DFT results

Crystal  System  Functional  Remark  Core-level Cu 2p3/2 binding energy (from the Fermi level, calibrated to one measured line) [eV]  Core-level Cu 2p3/2 binding-energy shift (relative to the substrate's own line) [eV]
bare Cu(111)  surface Cu atom (bonded to 9 Cu, and to O of the adsorbate; 0.1 Å above the adsorbate-free surface's top heavy atom; one of 3 alike) beside intact adsorbed Ge(OMe)4, coverage 1.14 per nm²  RPBE ΔSCF on r2SCAN+rVV10 geometries  its lab check passed, but had no case like this; at best metastable, as a reacted form is lower  932.39  -0.42